crystal & symmetry & case & theory & remark & result \\
\hline
AgIn2LaBi2 & P-3m1 & on the lattice of AgLi2LaBi2 & vdW-DF-C09 & - & electronic DOS in a window of about ±0.2 eV centered on the Fermi energy 0.561 states/eV per atom \\
Al & P6/mmm & - & HSE03 & - & electronic DOS in a window of about ±0.2 eV centered on the Fermi energy 0.452 states/eV per atom \\
cubic Ga1 O1 Y3 & #221 & - & r²SCAN & - & electronic DOS in a window of about ±0.2 eV centered on the Fermi energy 0.553 states/eV per atom; Hill-averaged shear modulus G$_H$ 51.95 GPa; Hill-averaged Young's modulus 130.9 GPa; c$_{11}$ 168.5 GPa; c$_{12}$ 51.92 GPa; c$_{44}$ 48.10 GPa \\
hexagonal Al2 La1 Li3 & #191 & - & sX-LDA & doubtful: the cells may differ in a second way, such as a distortion that only some of them made, so their differences needn't come from the stated change & electronic DOS in a window of about ±0.2 eV centered on the Fermi energy 0.647 states/eV per atom \\